Computed values

crystal	space group	theory	result
Sr2(CN2)Cl2	C2/m	DFT (r2SCAN)	hole mass (along a) 1.5 m_e; hole mass (along b) 8.3 m_e; hole mass (normal to the ab plane) 43 m_e
rubidium lithium plutonium telluride Rb2Li2PuTe4	C2/m	r2SCAN+rVV10	formation energy -1.26 eV per atom